Calculated properties

compound; symmetry; case; functional; remark; result
amorphous HfO2 with 6.7 F per nm²; -; reaction Hf(OCH3)4* → Hf vacancy + Hf(OCH3)4(g) at a top Hf atom (originally bonded to 5 F and 1 O), 1.19 nm² cell; ωB97M-V//r²SCAN+rVV10; "not checked against measurements; one patch of a glass that a learned potential made; the surface is metastable, as it has a lower form"; energy to desorb the etch product 5.67 eV
gaseous RuOI; -; name: iodooxoruthenium; CCSD(T)//ωB97X-D3(BJ); "not checked against measurements; a ground state's spin is unsure"; "IE_ad 8.76 eV; adiabatic electron affinity 2.59 eV"
dissociative electron attachment to gas-phase MnH yielding H⁻ and Mn; -; -; ωB97M-V//ωB97X-D3(BJ); "not checked against measurements; a ground state's spin is unsure"; thermodynamic threshold (T = 0 K) 0.68 eV
NiSi(010) (clean surface, Pnma indexing, b = shortest axis); -; "F atom (in C4F6, which has no bond to the surface; bonded to C; F-C 1.34 Å; one of 4 alike) of reacted octafluorocyclobutane (split into C4F6 (with no bond to the surface) and 2 × F (on Si)), coverage 0.89 × 10¹⁴ cm⁻²"; PBEsol ΔSCF on r²SCAN+rVV10 geometries; "not checked against measurements; the thin slab distorts; the surface is metastable, as it has a lower form; other products may be lower; a charge-transfer final state, so the main line may lie higher"; BE(F 1s) + Φ(adsorbate-free surface) − BE(F 1s, F bonded to C in C4F8 gas) -2.10 eV
aqueous Si-N bond scission in SiF3-NHSiH3 (a cluster representing silicon nitride) by HF in the presence of H3O⁺; -; 3 extra explicit H2O, [preassociated etchant] = 1 M, associative mechanism; ωB97M-V/SMD//B3LYP-D4; this method missed its lab check; "free energy of the pre-reaction complex with respect to the isolated reactants at 25 °C 24.7 kJ/mol; ΔG for forming the first intermediate, an adduct, from the separate reactants at 25 °C 22.5 kJ/mol; ΔG of the second intermediate vs. separated reactants (adduct, 25 °C) -29.0 kJ/mol"
amorphous In-Ga-Zn oxide (In:Ga:Zn = 1:2:1); -; "O atom (bonded to 1 In, 1 Ga and 1 Zn; 3.40 Å from the defect) at an O vacancy (charge +2; the missing O was bonded to 2 In and 1 Ga; nearest metals In at 2.4 Å, Ga at 2.6 Å, Ga at 2.8 Å, In at 3.0 Å and Ga at 3.2 Å)"; r2SCAN meta-GGA; "not checked against measurements; a learned potential made the glass; without the cell's charged background, about 0.2 eV higher per unit of positive charge; with the core hole its sign may differ"; "initial-state ΔBE(O 1s) vs. the O mean in the defect-free film 0.02 eV; defect-induced initial-state shift in the O 1s binding energy of the same atom 0.17 eV"
low-density a-InGaZnO4 (ρ = 4.75 g/cm³); -; "O atom (bonded to 1 In, 1 Ga and 2 Zn; 3.64 Å from the defect) at an O vacancy holding two H (charge 0; as two H on metals; the missing O was bonded to 2 In, 1 Ga and 1 Zn; nearest metals Zn at 2.0 Å, Ga at 2.4 Å, In at 2.5 Å, In at 2.5 Å and Ga at 3.3 Å)"; LAK on r²SCAN geometries; "such values missed their lab check; a learned potential made the glass"; electric quadrupole coupling constant C_Q of the O-17 nucleus -2.81 MHz
amorphous multicomponent oxide with In, Ga and Zn cations in a mole ratio of 3:1:2; -; "O atom (neighbours In at 2.05 Å (which has 4 O), In at 2.13 Å (6 O), In at 2.16 Å (5 O); 2.76 Å from the defect) at an O vacancy (charge +1; the missing O was bonded to 2 In and 1 Ga; nearest metals In at 1.9 Å, In at 2.1 Å, Ga at 2.3 Å, In at 3.3 Å and In at 3.7 Å)"; LAK on r²SCAN geometries; "a learned potential made the glass; it may ionize in a larger cell; this form is never the stable one in HSE06"; "s-orbital spin population in the atom's PAW sphere 0.005 electrons; p-projected spin density integrated over the atomic PAW sphere 0.056 electrons"
α-quartz germanium(IV) oxide; P3_121, trigonal; As_i; G0W0 from r²SCAN + r²SCAN relaxation energies; "a lower state may be missing; a charge may not be stable; an unsure finite-size correction; the carriers may be the host's own; the host's gap may be too narrow; the carriers probably lie mostly on the host's atoms; not converged with the cell's size; not checked against measurements"; (5+/3+) defect level above the top of the valence band 0.33 eV
bare TiN(100) surface; -; "reaction MoOF4 → MoOF3* + F* at a full inhibitor layer of aniline (bound by aniline → C6H6N* + ½ H2; 4.5 per nm²), 1.78 nm² surface unit cell"; r²SCAN+rVV10; "not checked against measurements; the inhibitors move aside, over an unknown barrier; the top may be a constrained point on the way into the layer"; "ΔE‡ relative to the separated reactants 0.35 eV; shift of the transition-state energy by the inhibitor, inhibited less uninhibited surface, each at its best site 4.41 eV"
the Si adatom on Si-terminated C40 NbSi2(10-11); -; top atoms shifted to the lowest form found in the cut's own cell; RPBE; "not checked against measurements; this form of the face wouldn't be stable in equilibrium"; effective energy of formation at 300 °C with respect to the bulk stoichiometric crystal -0.09 eV
bare Ru(0001); -; "reaction Ru(EtCp)2 → C14H17Ru* + H* (by C-H scission; Ru(EtCp)2 = bis(ethylcyclopentadienyl)ruthenium) at a full inhibitor layer of 1,2,4-triazole (bound by triazole → C2H3N3*; 3.8 per nm²), less one molecule per cell,, 1.57 nm² cell"; r²SCAN+rVV10; not checked against measurements; "ΔE‡ relative to the separated reactants -0.62 eV; E_a from the adsorbed state 0.46 eV; shift of the transition-state energy by the inhibitor, inhibited less uninhibited surface, each at its best site 1.68 eV; energy of the adsorbed products relative to the separated reactants -1.42 eV"
amorphous In-Ga-Zn oxide (In:Ga:Zn = 3:2:1); -; "O atom (bonded to 2 In and 1 Zn; 2.91 Å from the defect) at interstitial H (charge -1; as H on metal; nearest metals In at 1.7 Å, Zn at 2.8 Å, In at 3.1 Å, Ga at 3.2 Å and Ga at 3.2 Å)"; r2SCAN meta-GGA; "not checked against measurements; a learned potential made the glass; usually not the lowest form at this charge; without the cell's charged background, about 0.2 eV higher per unit of positive charge; with the core hole its sign may differ"; "initial-state ΔBE(O 1s) vs. the O mean in the defect-free film -0.62 eV; defect-induced initial-state shift in the O 1s binding energy of the same atom -0.03 eV"
dissociative electron attachment to gas-phase HCl yielding H⁻ and Cl; -; -; B2GP-PLYP-D3(BJ)//ωB97X-D3(BJ); not checked against measurements; thermodynamic threshold (T = 0 K) 3.75 eV
monoclinic hafnium zirconate; Pc, monoclinic; Mg_Hf-V_O, polar orthorhombic phase, Hf and Zr in alternate (001) planes, charge 0, on the O site with 2 Hf at 2.04 to 2.13 Å and 1 Zr at 2.17 Å, atom: Mg with 6 O at 2.04 to 2.42 Å, part of the defect; HSE06 ΔSCF on r²SCAN geometries; "such values missed their lab check, which had only other elements; the frozen core may make Mg's shifts 10 to 20% too large"; Mg 2p core-level shift with respect to Mg_Hf in the -2 charge state 0.46 eV
elemental silicon; -; Hf_i, charge +2, spin 1, about C3v symmetry, nucleus: Si with 4 Si at 2.34 to 2.45 Å and 1 Hf at 2.85 Å, 2.85 Å from the atom with the most spin, mean of 3 alike; r²SCAN on HSE06 geometries; "the ground state is unsure; the isotropic part lacks core polarization"; "²⁹Si isotropic hyperfine coupling constant -8.31 MHz; anisotropic ²⁹Si hyperfine constant b (A∥ = a + 2b) -6.63 MHz"